With r2SCAN, we obtain for CuPbBi intermetallic (F-43m) (3 GPa) an a-axis length of 6.658 Å, a calculated density of 10.80 g cm⁻³, an average distance from each atom to its closest neighbor of 2.883 Å and a mean Pb-site bond distance (CN = 4) of 2.883 Å.
Calculations on TiIrCuAl6 intermetallic (P4mm) with r2SCAN yield an a-axis length of 4.228 Å, a c of 8.763 Å, a calculated density of 4.934 g cm⁻³ and an average distance from each atom to its closest neighbor of 2.527 Å.
Calculations on SrSc2O4 (Ama2) (-0.5% biaxial strain in the (010) plane) with r2SCAN yield an a-axis length of 8.708 Å, a length of lattice vector b of 9.521 Å, a c of 5.711 Å, a calculated density of 3.389 g cm⁻³, an average distance from each atom to its closest neighbor of 2.033 Å and a minimum distance from Sr to its nearest neighbors of 2.435 Å. Experimentally, unstrained SrSc2O4 (Pnma) has a density of 4.59 g/cm³.
With r2SCAN, we obtain for ScAlN2 (Pmmn) an a-axis length of 3.007 Å, a length of lattice vector b of 4.382 Å, a c of 6.020 Å, a calculated density of 4.185 g cm⁻³, an average distance from each atom to its closest neighbor of 2.075 Å and a minimum distance from N to its nearest neighbors of 2.025 Å.